{"compound": "Si-N cleavage reaction in silicon nitride wet etching by aqueous OH⁻ (model cluster Si(NH2)(OH)2-NHSiH3)", "system": "3 further explicit waters, etchant at 1 mol/L, associative path", "method": "LC-ωPBE-D3(BJ)/SMD//B3LYP-D4", "remark": "this method missed its lab check; the change with temperature is unreliable; probably overstates the barrier, as another protonated group would leave first; ωB97M-V's Si-N barriers are far below those from measured etch rates", "log10 of the Eyring rate constant per bond (s⁻¹) at 80 °C and 1 M etchant": 3.7}
{"compound": "the reaction SiCl2* → SiCl* + Cl* on Ru/Si-terminated CsCl-type RuSi(110)", "method": "optB88-vdW//rev-vdW-DF2", "remark": "the same calculation in rev-vdW-DF2 missed its lab check", "forward activation barrier from the adsorbed reactant [eV]": 0.58, "ETS − E(gas-phase reactant) [eV]": -1.89}
{"compound": "gaseous RuFCl2", "system": "name: dichlorofluororuthenium", "method": "CCSD(T)//ωB97X-D3(BJ)", "remark": "not checked against measurements", "vertical ionization energy [eV]": 9.95, "vertical electron affinity EA_v [eV]": 2.86, "EA (adiabatic) [eV]": 3.59, "vertical detachment energy of the anion [eV]": 4.14}
{"compound": "low-cristobalite SiO2 (101) facet terminated by single silanols at 4.9/nm²", "system": "C atom (in CF2; bonded to 2 F, and to O and Si of the surface) of reacted CF2 (turned into CHF2O (with OH from the slab, on Si)), coverage 0.61 per nm²", "method": "r2SCAN ΔSCF on r2SCAN+rVV10 geometries", "remark": "its lab check passed, but had no case like this; other products may be lower", "BE(C 1s) relative to E_vac of the surface prior to adsorption (single-line experimental calibration) [eV]": 296.00}
{"compound": "Co at the (11-24)[1-100] symmetric tilt grain boundary of hcp Ru", "system": "substituting on the most open Ru site, one solute atom per 0.65 nm²", "method": "r2SCAN", "remark": "this method missed its lab check", "E_seg relative to a substitutional site in bulk Ru (negative if bound) [eV]": -0.20}
{"compound": "fragmentation of gaseous Al(CF3) into Al⁻ and CF3 upon electron attachment", "method": "ωB97M-V//ωB97X-D3(BJ)", "remark": "not checked against measurements", "Eth (thermochemical, 0 K) [eV]": 2.89}
{"compound": "aqueous cleavage of the In-O bond of In(OH)2(H2O)-OZn(OH)(H2O)2 (a cluster model of an oxide of In, Ga, Zn or Sn, such as IGZO or ITO) by F⁻", "system": "3 further explicit waters, etchant at 1 mol/L, a path on which the metal first binds the new group", "method": "ωB97M-V/SMD//B3LYP-D4", "remark": "this method missed its lab check; the change with temperature is unreliable; the metal has fewer neighbors than in many solids, so may react far more easily than its film; the metal may hold too few waters; ωB97M-V's barriers on metals are below measured ones; forms with a further bridge, which can be much lower, were left out", "effective activation Gibbs energy at 80 °C (maximum rise above the lowest preceding minimum, reactants included) [kJ/mol]": 46.4, "log10 of the Eyring rate constant per bond (s⁻¹) at 80 °C and 1 M etchant": 6.0}
{"compound": "a single W adatom at a B step (with a triangular microfacet) of Rh(111)", "method": "r2SCAN+rVV10", "remark": "this method missed its lab check on barriers; the adatom is metastable, as it's lower once it enters or rearranges the surface; the slab's magnetism may be an artefact", "energy barrier for adatom hops across the upper terrace [eV]": 0.454, "ledge diffusion barrier, hopping at the foot of the step [eV]": 0.546, "activation energy for hopping down over the step edge, starting at the upper edge [eV]": 0.921, "step-edge (Ehrlich–Schwoebel) barrier for interlayer hopping, descent saddle minus terrace saddle [eV]": 0.938, "activation energy for step descent via the exchange mechanism, starting at the upper edge [eV]": 0.064, "saddle-point energy for step descent by exchange relative to the terrace-diffusion saddle point [eV]": 0.081}
{"compound": "amorphous InGaZnO4 of low density (4.75 g/cm³)", "system": "Ga atom (neighbours O at 1.84, 1.85, 1.86 and 1.95 Å; nearest metal Ga at 3.20 Å; 1.86 Å from the defect) at an O vacancy (charge +2; the missing O was bonded to 1 In and 2 Ga; nearest metals Ga at 1.9 Å, Ga at 2.0 Å, In at 2.4 Å, Ga at 3.3 Å and Ga at 3.5 Å)", "method": "LAK ΔSCF on r2SCAN geometries", "remark": "not checked against measurements; a learned potential made the glass; without the cell's charged background, about 0.2 eV higher per unit of positive charge", "Ga 2p BE shift vs. mean Ga BE of the defect-free film [eV]": 0.51}
{"compound": "gas-phase dissociative ionization e⁻ + Ru(EtCp)Et → Ru(EtCp) + C2H5⁺ + 2 e⁻", "method": "ωB97M-V//ωB97X-D3(BJ)", "remark": "not checked against measurements", "Eth (thermochemical, 0 K) [eV]": 11.12}
{"compound": "gas-phase reaction Al(CH3)2Cl + N2H4 → Al(NH2NH)(CH3)Cl + CH4", "method": "CCSD(T)//ωB97X-D3(BJ)", "molar reaction enthalpy ΔrH at T = 298 K [kJ/mol]": -106.8}
{"compound": "hydroxylated (-111) surface of monoclinic ZrO2 with 4.5 bridging OH groups per nm²", "system": "Cl atom (in C3H7Cl2Si; bonded to Si, and to Zr of the surface; Cl-Si 2.25 Å, Cl-surface Zr 2.73 Å) of reacted Si(nPr)Cl3 (split into C3H7Cl2Si (on O and Zr) and Cl (on Zr)), coverage 0.75 per nm²", "method": "HSE06 ΔSCF on r2SCAN+rVV10 geometries", "remark": "not checked against measurements; other products may be lower", "core-level Cl 2p3/2 binding-energy shift (relative to Cl bonded to Si in gaseous Si(nPr)Cl3) [eV]": -2.24}
{"compound": "Si dangling bond back-bonded to three N atoms near the interface of Si3N4 on the polar faces of Al0.25Ga0.75N", "system": "5.1 Å into the amorphous Si3N4 from interface 2, the N face, (000-1), of Al0.25Ga0.75N against Si3N4, total charge +1, reaction: Si-H + H on an anion → bare Si + H2", "method": "HSE06", "remark": "one path at one site in one model; the H2 is bound to the site; the reactants have a lower arrangement; not checked against measurements", "activation energy of the forward reaction [eV]": 1.88, "energy of the final state relative to the initial state [eV]": 1.30}
{"compound": "diamond cubic Si", "space_group": "Fd-3m", "system": "interstitial Ir, in its lowest form at each charge", "method": "r2SCAN", "ΔV_rel (q = -1, EF = EV) [Å3]": 8.1, "relaxation volume at charge -1, Fermi level at the bottom of the conduction band [Å3]": 10.9, "gradient of formation energy against tensile biaxial strain, (001) plane, charge -1, p-type limit (EF at VBM) [meV/%]": -62, "strain derivative of the defect formation energy under uniaxial tension along [110], charge state -1, Fermi level at the VBM [meV/%]": -29}
{"compound": "single F atom inserted into amorphous TaN", "system": "in one cell, at the most stable site, with nearby atoms Ta 2.16, Ta 2.16, N 2.50 Å away", "method": "r2SCAN", "remark": "a learned potential made the glass", "AIM charge of F [e]": -0.80, "partial atomic volume Ω_F (rough estimate) [Å3]": 2.9, "largest displacement of any host atom (here N) [Å]": 0.17}
{"compound": "the reaction C2H5* → CH3* + CH2* on Si-terminated TiSi(210) (axes b < c < a)", "method": "optB88-vdW//rev-vdW-DF2", "remark": "not checked against measurements", "energy of reaction with all species adsorbed separately [eV]": 0.04}